Computed values

Crystal	Symmetry	System	Functional	Result
tetragonal Ru2NbSrSi2	#99	substitutional Zr impurity at the Nb site, substituted fraction x = 1/4	PBE	a 4.105 Å; length of lattice vector c 7.202 Å; average distance from the impurity site to the 9 nearest atoms 2.912 Å; per-atom volume change ΔV/V0 0.757 %
TiNbRu4Al2	R-3m	-	r²SCAN	a 4.316 Å; length of lattice vector c 21.14 Å
PbGeSi14	P-42m	In substituting for Si (site 5 of 5), 1 in 28	PBE	a 5.571 Å; length of lattice vector c 11.38 Å; average distance from the impurity site to the 4 nearest atoms 2.590 Å; per-atom volume change ΔV/V0 1.793 %
cubic molybdenum (Mo)	#229	substitutional W atom, substituted fraction x = 1/32	PBEsol	a 3.132 Å; average distance from the impurity site to the 8 nearest atoms 2.715 Å; per-atom volume change ΔV/V0 0.090 %
trigonal Al3Cu	#164	-	PBEsol	a 2.779 Å; length of lattice vector c 8.791 Å; theoretical density 4.080 g/cc; average nearest-neighbor distance 2.639 Å; closest atom–atom distance 2.592 Å
tetragonal CdMg2O3	#139	-	PBEsol	a 3.139 Å; length of lattice vector c 13.20 Å; theoretical density 5.338 g/cc; average nearest-neighbor distance 2.113 Å; closest atom–atom distance 2.060 Å
tetragonal manganese dioxide (MnO2)	#102	substitutional Nb impurity at the Mn site, substituted fraction x = 1/12	PBE	a 4.485 Å; length of lattice vector c 2.887 Å; average distance from the impurity site to the 6 nearest atoms 1.971 Å; per-atom volume change ΔV/V0 2.728 %
tetragonal NbTaHfC3	#107	substitutional B impurity at the C site (next to 4 Hf, 1 Nb and 1 Ta), 6.67% B-doped	PBE	a 3.214 Å; length of lattice vector c 13.60 Å; average distance from the impurity site to the 6 nearest atoms 2.291 Å; per-atom volume change ΔV/V0 0.603 %